Computed values

Formula & Space group & Case & Theory & Result & measured \\
\hline
Ca26ZnF54 & Fm-3m & - & r2SCAN & density 3.30 g cm⁻³; formation energy with respect to competing phases 9 meV per atom; cohesive energy of the solid 5.43 eV atom⁻¹ & - \\
La$_8$Ge$_5$Se & I$\bar{4}$, #82 & - & r2SCAN & density 6.31 g cm⁻³; formation energy with respect to competing phases 27 meV per atom; cohesive energy of the solid 4.93 eV atom⁻¹; electronic DOS g(E$_F$) 0.72 per eV per atom & - \\
cubic hafnia & Fm$\bar{3}$m, #225 & - & r2SCAN & density 10.80 g cm⁻³; formation energy with respect to competing phases 81 meV per atom; cohesive energy of the solid 7.74 eV atom⁻¹ & density 10.43 g/cm³ (cubic); HfO2 (phase not stated): cohesive energy 7.815 eV per atom (heats of formation) \\
strontium lutetium oxide & Pnma, #62 & - & r2SCAN & density 8.50 g cm⁻³; formation energy with respect to competing phases -27 meV per atom; cohesive energy of the solid 6.71 eV atom⁻¹ & - \\
CaNi$_4$C & P6/mmm, #191 & - & r2SCAN & density 6.61 g cm⁻³; formation energy with respect to competing phases 20 meV per atom; cohesive energy of the solid 4.83 eV atom⁻¹; electronic DOS g(E$_F$) 0.60 per eV per atom & - \\
Ca$_4$RhZn & F$\bar{4}$3m, #216 & - & r2SCAN & density 3.24 g cm⁻³; formation energy with respect to competing phases 49 meV per atom; cohesive energy of the solid 2.79 eV atom⁻¹; electronic DOS g(E$_F$) 0.58 per eV per atom & - \\
RbK2ScV2O8 & P-3m1 & - & r2SCAN+rVV10 & density 3.41 g cm⁻³; formation energy with respect to competing phases -14 meV per atom; cohesive energy of the solid 5.64 eV atom⁻¹ & - \\
MgO2 & Pa-3 & - & r2SCAN & density 3.31 g cm⁻³; cohesive energy of the solid 4.33 eV atom⁻¹ & density 3.3 g/cm³, cohesive energy 303.6 kcal/mol (single crystal, atomization enthalpy at 298.15 K) \\
half-Heusler TiRhSb & F-43m & - & r2SCAN & density 7.94 g cm⁻³; formation energy with respect to competing phases -271 meV per atom; cohesive energy of the solid 5.14 eV atom⁻¹ & - \\
RuCd3Zn4Sn8Sb16 & I-4 & - & r2SCAN+rVV10 & density 5.80 g cm⁻³; formation energy with respect to competing phases 73 meV per atom; cohesive energy of the solid 2.82 eV atom⁻¹; electronic DOS g(E$_F$) 0.17 per eV per atom & - \\
UBr3F & No. 12 & - & r2SCAN+rVV10 & density 5.82 g cm⁻³; formation energy with respect to competing phases 35 meV per atom; cohesive energy of the solid 4.44 eV atom⁻¹ & - \\
PbSnS2 & Pmc21 & - & optB86b-vdW & density 6.42 g cm⁻³; formation energy with respect to competing phases 9 meV per atom & PbSnS2 (teallite, Pnma): density 6.36 g/cm³ \\
W54O & P-4m2 & no spin & r2SCAN & density 19.02 g cm⁻³; cohesive energy of the solid 7.86 eV atom⁻¹; electronic DOS g(E$_F$) 0.407 per eV per atom & - \\
Ca$_4$TeS$_3$ & I4/mmm, #139 & - & r2SCAN & density 3.12 g cm⁻³; formation energy with respect to competing phases 78 meV per atom; cohesive energy of the solid 4.68 eV atom⁻¹ & - \\
FeCo$_5$Ga$_6$ & Immm, #71 & - & r2SCAN & density 9.05 g cm⁻³; formation energy with respect to competing phases 73 meV per atom; cohesive energy of the solid 3.92 eV atom⁻¹; electronic DOS g(E$_F$) 0.30 per eV per atom & - \\
Mn$_{11}$Pb$_8$ & Pnma, #62 & - & r2SCAN & density 9.34 g cm⁻³; formation energy with respect to competing phases 182 meV per atom; cohesive energy of the solid 2.87 eV atom⁻¹; electronic DOS g(E$_F$) 0.27 per eV per atom & - \\
Ag$_2$In$_2$TeS$_3$ & C2, #5 & - & r2SCAN+rVV10 & density 5.29 g cm⁻³; formation energy with respect to competing phases 43 meV per atom; cohesive energy of the solid 3.40 eV atom⁻¹ & - \\
stannite copper cadmium germanium selenide & - & - & r2SCAN+rVV10 & density 5.73 g cm⁻³; formation energy with respect to competing phases 2 meV per atom; cohesive energy of the solid 3.46 eV atom⁻¹ & density 5.707 g/cm³ (stannite, 300 K, X-ray) \\
Y$_2$Ir$_5$B$_4$ & Fmmm, #69 & - & r2SCAN & density 12.97 g cm⁻³; formation energy with respect to competing phases -7 meV per atom; cohesive energy of the solid 7.06 eV atom⁻¹; electronic DOS g(E$_F$) 0.28 per eV per atom & - \\
AgIn$_2$AsS$_2$ & Cc, #9 & - & r2SCAN+rVV10 & density 5.16 g cm⁻³; formation energy with respect to competing phases 52 meV per atom; cohesive energy of the solid 3.41 eV atom⁻¹ & - \\
SrIrAl$_4$Si$_2$ & P4/mmm, #123 & - & r2SCAN & density 4.99 g cm⁻³; formation energy with respect to competing phases -47 meV per atom; cohesive energy of the solid 4.69 eV atom⁻¹; electronic DOS g(E$_F$) 0.21 per eV per atom & - \\
BiTa$_3$O$_9$ & P2$_1$/m, #11 & - & r2SCAN & density 8.87 g cm⁻³; formation energy with respect to competing phases 11 meV per atom; cohesive energy of the solid 6.76 eV atom⁻¹ & - \\
Zr$_2$Ru$_5$Si$_3$ & R$\bar{3}$m, #166 & - & r2SCAN & density 9.00 g cm⁻³; formation energy with respect to competing phases 34 meV per atom; cohesive energy of the solid 6.44 eV atom⁻¹ & - \\
BiScSe$_3$ & Pnma, #62 & - & r2SCAN+rVV10 & density 6.15 g cm⁻³; formation energy with respect to competing phases 17 meV per atom; cohesive energy of the solid 4.16 eV atom⁻¹ & - \\
Nd2RhSi3 & P6/mmm & - & r2SCAN+rVV10 & density 6.43 g cm⁻³; formation energy with respect to competing phases -26 meV per atom; electronic DOS g(E$_F$) 0.39 per eV per atom & - \\
Ta$_5$MnRu$_6$ & Immm, #71 & - & r2SCAN & density 14.03 g cm⁻³; formation energy with respect to competing phases 31 meV per atom; cohesive energy of the solid 7.14 eV atom⁻¹; electronic DOS g(E$_F$) 0.73 per eV per atom & - \\
Fe4Al3Si & P-1 & - & r2SCAN & density 5.23 g cm⁻³; formation energy with respect to competing phases 154 meV per atom; cohesive energy of the solid 4.37 eV atom⁻¹; electronic DOS g(E$_F$) 0.39 per eV per atom & - \\
Ag$_{16}$Hg$_7$Ge$_8$NbO$_{32}$ & P1, #1 & - & r2SCAN & density 7.43 g cm⁻³; formation energy with respect to competing phases 102 meV per atom; cohesive energy of the solid 3.66 eV atom⁻¹; electronic DOS g(E$_F$) 0.05 per eV per atom & - \\
ZnAl$_{60}$Si$_{15}$ & I4, #79 & no spin & r2SCAN & density 2.95 g cm⁻³; cohesive energy of the solid 3.64 eV atom⁻¹; electronic DOS g(E$_F$) 0.368 per eV per atom & - \\
Ho$_3$SnSe$_2$ & P$\bar{3}$m1, #164 & - & r2SCAN+rVV10 & density 8.50 g cm⁻³; formation energy with respect to competing phases 65 meV per atom; electronic DOS g(E$_F$) 0.35 per eV per atom & - \\
Ba8Mn8O21 & Pm & - & r2SCAN+U & density 5.91 g cm⁻³; formation energy with respect to competing phases -1 meV per atom & - \\
Zn$_5$In$_2$S$_8$ & I$\bar{4}$m2, #119 & - & LDA & density 4.42 g cm⁻³; formation energy with respect to competing phases 29 meV per atom & - \\